DFT results

Ba2GeO6Zr in Fm-3m was studied in DFT (PBEsol), where its bulk modulus equals 172 GPa. Within PET-OMat-S (machine-learned potential), GePbSn in P3m1 is found to have a bulk modulus of 34 GPa. BaCaMgZn in F-43m was studied in PET-OMat-S (machine-learned potential), where its bulk modulus equals 20 GPa. Cd2Ni2PdZn in I4mm was studied in SevenNet-0 (machine-learned potential), where its bulk modulus equals 124 GPa. N4TeZn3 in I-42m was studied in DFT (PBEsol), where its bulk modulus equals 149 GPa. Within DFT (PBEsol), NaSeTeY in R3m is found to have a bulk modulus of 36 GPa. Within DFT (PBEsol), rocksalt AsSn in Fm-3m is found to have a bulk modulus of 74 GPa. Within PET-MAD-S 1.6 (machine-learned potential), AgGaHf4 in I422 is found to have a bulk modulus of 108 GPa. CaAgSb in P63mc was studied in DFT (PBEsol), where its bulk modulus equals 58 GPa. In2Si2TeS5 in Cm was studied in SevenNet-l3i5+D3(BJ) (machine-learned potential), where its bulk modulus equals 32 GPa. GaLiS2 in I-42d was studied in PET-OMat-S+D3(BJ) (machine-learned potential), where its bulk modulus equals 49 GPa. Within DFT (PBEsol), Cu6ZnAl in P-6m2 is found to have a bulk modulus of 153 GPa. half-Heusler GeIrNb was studied in PET-MAD-S 1.6 (machine-learned potential), where its bulk modulus equals 167 GPa. FeMgO2 in P4/mmm was studied in DFT (PBEsol), where its bulk modulus equals 172 GPa. Nb5Zn in Cmmm was studied in PET-OMAD-S (machine-learned potential), where its bulk modulus equals 148 GPa. GeMg4S2Se3 in Cm was studied in DFT (PBEsol), where its bulk modulus equals 69 GPa.